DFT results

| crystal | space group | system | method | remark | surface energy per unit area [J m-2] |
|---|---|---|---|---|---|
| Ni$_{7}$Al | Fm$\bar{3}$m | (100) facet | r²SCAN | - | 2.5 |
| HfNbFe$_{4}$ | F$\bar{4}$3m | (100) facet | r²SCAN | - | 2.8 |
| CaNi$_{4}$P$_{2}$ | P4$_{2}$/mnm | (221) facet, without spin polarization | r²SCAN | - | 1.4 |
| PdGeF$_{6}$ | R$\bar{3}$ | (01$\bar{1}$2) facet | r²SCAN | - | 0.4 |
| SrAg$_{4}$Cd | Cmmm | (221) facet | r²SCAN | - | 0.8 |
| MnSn$_{2}$O$_{6}$ | Pbcn | (310) facet | r2SCAN+U | - | 1.4 |
| LiBaGe$_{2}$ | Pnma | (001) facet | r²SCAN | - | 0.4 |
| TiIrGe | Pnma | (201) facet | r²SCAN | perhaps lowered by a distortion | 1.9 |
| Ta2Ge | I4/mcm | (101) surface | r²SCAN | - | 2.2 |
| MgZnSnO4 | Imma | (121) surface | r²SCAN | - | 1.6 |
| layered LCO | R-3m | (10-17) surface, spin polarisation off | r2SCAN+U | - | 1.5 |
| Cr$_{8}$O$_{21}$ | P$\bar{1}$ | (011) facet | r2SCAN+U | - | 0.3 |
| Ba$_{3}$Ta$_{4}$O$_{12}$ | Im$\bar{3}$m | (310) facet | PBEsol | - | 1.3 |
| Al$_{3}$BN$_{4}$ | Cm | (010) facet | r²SCAN | - | 1.9 |
| Ta$_{5}$W$_{3}$ | P4/mmm | (103) facet | r2SCAN+rVV10 | - | 3.4 |
| V$_{5}$Ru$_{2}$Os | I4/mmm | (112) facet | r2SCAN+rVV10 | - | 3.6 |
| PtTh3Te2 | C2/m | (001) surface | r2SCAN+rVV10 | - | 1.1 |
| Tl$_{2}$Cd$_{5}$Se$_{8}$ | I$\bar{4}$m2 | (112) facet | r2SCAN+rVV10 | - | 0.4 |
| SrCaTl | Pnma | (013) facet | r²SCAN | - | 0.6 |
| AgCdInS$_{3}$ | C222$_{1}$ | (201) facet | r²SCAN | - | 0.5 |
| LuAuS2 | P63/mmc | (20-21) surface | r²SCAN | may be polar | 0.6 |
| Gd$_{3}$GaO$_{6}$ | Cmc2$_{1}$ | (221) facet | r²SCAN | may be polar | 1.2 |
| NbMn2 | P63/mmc | (10-12) surface | r²SCAN | - | 2.5 |
| Ti$_{2}$P | P$\bar{6}$2m | (10$\bar{1}$0) facet | r²SCAN | - | 1.9 |
| Ti$_{5}$CoSb$_{2}$ | I4/mcm | (110) facet | r²SCAN | - | 1.2 |
| η-carbide Mo$_{3}$Mn$_{3}$C | - | (110) facet | r²SCAN | - | 2.6 |
| Dy2Cr2Fe12Al3 | R-3m | (11-20) surface | r²SCAN | - | 2.0 |
| Li$_{4}$FeSbO$_{6}$ | C2 | (021) facet | r2SCAN+U | - | 1.1 |
| wittichenite-type Cu$_{3}$SbS$_{3}$ | - | (011) facet | r2SCAN+rVV10 | - | 0.5 |
| Ta$_{5}$Ge$_{3}$ | I4/mcm | (001) facet | r²SCAN | - | 2.0 |
| Bi12AlO20 | I23 | (301) surface | r2SCAN+rVV10 | - | 0.6 |
| InS | P3m1 | (0001) surface | r2SCAN+rVV10 | - | 0.1 |